Simulation summary

HSE gives the (110) surface of In2SnSe (I-42d) (6.7 Å film) a valence band maximum below the vacuum level of 4.66 eV. GGA-PBEsol predicts that the (010) surface of ordered In0.5Al0.5Se (P-1) (15.1 Å thick film) has a valence band maximum below the vacuum level of 5.08 eV. r²SCAN+SOC gives the (001) surface of RbSrCl3 (Pnma) (3.8 Å film) a valence band maximum below the vacuum level of 6.48 eV. r²SCAN-L predicts that the (110) surface of Mg2Si3O8 (C2/m) (9.4 Å thick film) has a valence band maximum below the vacuum level of 7.23 eV. HSE gives a 2D sheet of Pt3PdSe8 a valence band maximum below the vacuum level of 6.06 eV. HSE predicts that the (010) surface of barium azide (BaN6) (P21/m) (10.8 Å thick film) has a valence band maximum below the vacuum level of 6.01 eV. optPBE-vdW predicts that the (100) surface of actinium oxychloride (AcOCl) (P4/nmm) (6.3 Å thick film) has a valence band maximum below the vacuum level of 5.17 eV. r²SCAN+rVV10 gives a 2D sheet of vanadium pentoxide (V2O5) (P21/c) (1 layer thick) a valence band maximum below the vacuum level of 9.16 eV. r²SCAN+D3(BJ)-ATM gives the (010) surface of tantalum dioxide (TaO2) (P21/c) (4.8 Å thick film) a valence band maximum below the vacuum level of 4.87 eV. HISS gives the (100) surface of ordered Mg0.2Hg0.4Zn0.4Se (I-4m2) (4.2 Å thick film) a valence band maximum below the vacuum level of 6.39 eV. GGA-PBEsol predicts that the (100) surface of Cs2TeCl4Br2 (I4/mmm) (3.8 Å thick film) has a valence band maximum below the vacuum level of 6.31 eV. GGA-PBEsol predicts that the (100) surface of Cs2RbI3 (Immm) (10.6 Å thick film) has a valence band maximum below the vacuum level of 5.22 eV.